DFT results

BaCuBiSe3 (space group P21/m, No. 11)
functional: AM05
calculated E_gap: 0.57 eV

BiI2Br (space group P1)
functional: HSE06+D3(BJ)
calculated E_gap: 3.09 eV